{"formula": "manganese sulfide", "sg": "I-4m2, No. 119", "xc": "HSE", "calculated band gap [eV]": 3.27}